DFT results

Crystal; Symmetry; Method; P-type doping limit above the valence-band top [eV]; N-type doping limit below the conduction-band bottom [eV]; Lower doping limit [eV]
AgMg₄GaS₆; P3; the study of doping limits (r²SCAN, against HSE06's band edges); 0.80; 0.96; 0.80